HSE06 run on Mg2SeTe [P3m1, No. 156] finished: calculated band gap = 2.63 eV